First-principles data

amorphous As2Se3, reaction Se-Se + HF → Se-F + H-Se of one molecule with one Se-Se bond, at one 2.33 Å bond picked as typical, with the attacked Se bonded to 1 Se and 1 As, and the leaving Se to 1 Se and 1 As at an angle of 103° to the bond / transition-state theory on r2SCAN+rVV10 (remark: not checked against measurements; a learned potential made the glass; may be several orders of magnitude too high; the highest of 2 saddles; no tunnelling or back reaction) / log10 of the rate constant in s⁻¹ (once the molecule is beside the bond, 25 °C) -26.3 / log10 of the rate per bond in s⁻¹ (in equilibrium with the gas at 1 bar, 25 °C) -26.3
α-AlF3(01-12) with one added AlF3 unit, reaction Al* + 3 F* + Hdmae(g) → AlF2(dmae)(g) + HF(g) (dmae = 2-dimethylaminoethoxide) at the added Al atom (originally bonded to 5 F), 1.92 nm² cell / ωB97M-V//r2SCAN+rVV10 (remark: r2SCAN+rVV10 missed its lab check on which materials etch) / overall reaction energy per atom removed 2.42 eV
Si(CH2CH2CF3)(OH)2-OSiH3 + HF Si-O bond-cleavage step in water, on a cluster model of a low-κ film or silane monolayer, with 3 extra explicit water molecules and 1 M etchant, via an associative route / PBE0-D3(BJ)/SMD//B3LYP-D4 (remark: this method missed its lab check) / Gibbs energy barrier at 25 °C (largest rise from the reactants or any minimum reached first) 65.7 kJ/mol / log10 of the Eyring rate per bond in s⁻¹ (25 °C, 1 mol/L of etchant) 1.3
monoclinic InGaZnO4 (space group P2/m), Al_Ga–O_i pair, ordered cations, spin moment of 0 μB in the +2 charge state and 1 μB in the +1 charge state / DFT-HSE06 (remark: one vibration describes it poorly; such values missed their lab check) / effective phonon energy (charge +2, along the +2/+1 configuration coordinate) 42 meV / effective phonon energy (charge +1, along the +2/+1 configuration coordinate) 32 meV
a 6-layer stack of BN in Ab Bc Ca Bc Ca Ab stacking, sites lettered from the bottom, anions in capitals / rev-vdW-DF2 (remark: not checked against measurements) / spacing between the facing atomic planes of layers 1 and 2 (from the bottom) 3.272 Å / spacing between the facing atomic planes of layers 2 and 3 (from the bottom) 3.261 Å / spacing between the facing atomic planes of layers 3 and 4 (from the bottom) 3.257 Å / spacing between the facing atomic planes of layers 4 and 5 (from the bottom) 3.258 Å / spacing between the facing atomic planes of layers 5 and 6 (from the bottom) 3.272 Å
second transition state in the aqueous oxidation of the Si-Si bond of SiF3-Si(GeH3)3 (a cluster model of SiGe) by HO2⁻, 3 further explicit waters, etchant at 1 mol/L, multistep oxidation; at this point: Si-O forms, Si-Si breaks, O-O breaks and H transfer / ωB97M-V/SMD//B3LYP-D4 / Si-Si Wiberg bond order (bond to the leaving group) 0.58 / intrinsic atomic orbital charge on the central Si 1.82 e / intrinsic atomic orbital charge on the leaving Si -0.08 e
elementary step CH2C* → CH2* + C* on Ti5Si3(0001) with mixed Si/Ti termination / rev-vdW-DF2 (remark: not checked against measurements; the program warned about an electronic state; an adsorbed atom has sunk below the surface) / reaction energy (each species adsorbed separately) -2.53 eV
O2 on a hydroxylated MgO(111) slab, bridging OH density 13.1 nm⁻², molecularly adsorbed at 1.09 per nm² / RPBE-D3//r2SCAN+rVV10 (remark: not checked against measurements; the gap nearly closes, so it's sensitive to the cell and method) / adsorption energy (negative if bound) -0.18 eV
bare β-Si3N4(0001), C atom (in C4H10AlO; bonded to H, O and 2 C) of the adsorbed product of the step AlMe2(OiPr) → AlMe(OiPr)* + Me*, coverage 0.67 per nm² / HSE06 ΔSCF on r2SCAN+rVV10 geometries (remark: not checked against measurements; the surface is metastable, as it has a lower form; the product may have lower forms) / core-level C 1s binding-energy shift (relative to C bonded to H, O and 2 C in gaseous AlMe2(OiPr)) 0.66 eV
cubic ZrN (space group Fm-3m), compressive loading in the [110] direction, uniaxial stress state / DFT-r2SCAN / transverse strain (along [001], at 12% compressive strain) 0.7 % / transverse strain (along [001], at 14% compressive strain) 0.8 % / transverse strain (along [001], at 16% compressive strain) 0.5 % / transverse strain (along [001], at 18% compressive strain) 0.2 % / transverse strain (along [001], at 20% compressive strain) -0.2 %
wurtzite GaN (space group P63mc), Ca_Ga, charge +1, spin 1, about Cs symmetry, nucleus: Ca with 4 N at 2.19 to 2.26 Å, part of the defect, 2.26 Å from the atom with the most spin / DFT-HSE06 (remark: the sign means little, as η is near 1) / quadrupole coupling eQVzz/h of ⁴³Ca -3.42 MHz / field-gradient asymmetry η 0.96
alpha-Al2O3, Co_Al, charge -2, spin 1, about C3 symmetry, nucleus: Al with 6 O at 1.80 to 2.08 Å, 2.72 Å from the atom with the most spin, mean of 3 alike / DFT-HSE06 (remark: the isotropic part lacks core polarization) / principal ²⁷Al hyperfine value (smallest in size) 0.89 MHz / principal ²⁷Al hyperfine value (middle in size) -1.85 MHz / principal ²⁷Al hyperfine value (largest in size) -1.90 MHz
gaseous MgH(NEt2), name: (diethylamido)hydridomagnesium / binary-encounter-Bethe (BEB) theory on Hartree-Fock orbitals with an ωB97M-V threshold (remark: not checked against measurements) / total electron-impact ionization cross section at 50 eV 15.8 Å² / total electron-impact ionization cross section at 70 eV 16.5 Å² / total electron-impact ionization cross section at 100 eV 15.8 Å² / total electron-impact ionization cross section at 200 eV 12.3 Å² / total electron-impact ionization cross section at 500 eV 7.10 Å² / total electron-impact ionization cross section at 1000 eV 4.27 Å²
monoclinic ZrO2, Ge_Zr–Sc_Zr pair, charge 0, spin 1/2, about C1 symmetry, nucleus: Zr with 7 O at 2.04 to 2.29 Å, 6.73 Å from the atom with the most spin / DD-PBE0 on HSE06 geometries (remark: a lower, rearranged state exists) / quadrupole coupling eQVzz/h of ⁹¹Zr -24.5 MHz / net spin on the atom (in its Voronoi cell) 0.000 electrons
S substituting for Si at the coincidence interface of Si-terminated NiSi2(111) with Ta-terminated WC-type TaN(0001), one solute atom per 0.88 nm², matched at 7:12 surface cells, rotated by 10.9°, TaN strained by -1% and -1% / DFT-r2SCAN (remark: not checked against measurements; an idealized interface, with no sites tried inside the TaN; the host has moments that may be an artifact; the conductor would break within itself first) / free-surface segregation energy from a substitutional site in bulk NiSi2 (negative if bound) (solute on the TaN fracture surface) -4.73 eV
In-Ga-Zn oxide (amorphous, 1:1:4 metal atomic ratio), In atom (with a share of the trapped electrons; neighbours O at 2.10, 2.17, 2.25 and 2.38 Å; nearest metal In at 2.81 Å; 2.42 Å from the defect) at an O vacancy holding one H (charge -1; as H on metal; the missing O was bonded to 1 In, 1 Ga and 2 Zn; nearest metals Ga at 1.9 Å, Zn at 2.1 Å, In at 2.4 Å, Zn at 2.6 Å and In at 3.3 Å) / HSE06 on r2SCAN geometries (remark: such values missed their lab check, which had only other elements; a learned potential made the glass; it may ionize in a larger cell; metals trap two of the electrons, and in HSE06 such forms are almost never as stable as charge +1; the sign means little, as η is near 1) / quadrupole coupling C_Q of ¹¹⁵In 335 MHz / field-gradient asymmetry η 0.99